First-principles data

crystal & case & theory & remark & result \\
\hline
an isolated pair of neutral Se and Hf atoms & lowest electronic state found, head-on collision, by centre-of-mass energy & scalar-relativistic MP2 & not checked against measurements; lacks spin-orbit coupling, which matters here & closest-approach distance at 1 eV 1.771 Å; closest-approach distance at 3 eV 1.721 Å; closest-approach distance at 10 eV 1.602 Å; closest-approach distance at 30 eV 1.415 Å; closest-approach distance at 300 eV 0.903 Å \\
beta-Ga2O3 & silicon replacing gallium complexed with interstitial hydrogen (Si_Ga–H_i), charge 0, on the Ga site with 4 O at 1.84 to 1.87 Å, atom: Si with 1 H at 1.55 Å and 4 O at 1.70 to 1.75 Å, part of the defect & HSE06 ΔSCF on r²SCAN geometries & such values missed their lab check; the frozen core may make Si's shifts 10 to 20% too large & Si 2p core-level binding energy shift relative to substitutional Si on the Ga site in charge state +1 -0.88 eV \\
NiSi2 thermal ALD (substrate: Si-terminated NiSi2(111), first pulse: Ni(tmeda)Cl2, second pulse: SiH4) & doses: 10 Pa for 2 s then 100 Pa for 10 s, with 5 s purges, tmeda: tetramethylethylenediamine & a mean-field microkinetic model on optB88-vdW//rev-vdW-DF2 (worse than guessing on published processes) & this model missed its lab check; growth from the precursor alone may be false; the model has no sink for the precursor's carbon, so any that stays limits growth; some by-products' volatility is assumed; saturation is unsure, as dense layers rebuild the surface; self-limited growth, off the film's composition; the amount may depend on the film's assumed reach & net Ni deposition per ALD cycle at 400 °C 10 atoms/nm²; net Si deposition per ALD cycle at 400 °C 5.2 atoms/nm² \\
W replacing Si at the (110) twin boundary in NiSi with the MnP structure & substituting on the most compressed Si site, one solute atom per 0.68 nm² & r²SCAN & not checked against measurements & segregation energy relative to a substitutional site in bulk NiSi (negative = favorable segregation) -1.41 eV \\